| compound | space group | theory | remark | min. optical phonon freq. at Γ (imag. as negative) [cm⁻¹] |
|---|---|---|---|---|
| BiMn2BaAs | I4mm | SevenNet-0 (machine-learned potential) | not the ground state | 51.59 |